First-principles data

| Compound | Space group | Method | Atomic volume [Å³ per atom] |
|---|---|---|---|
| Y2GaAlN4 | P2/m, monoclinic | PBEsol | 12 |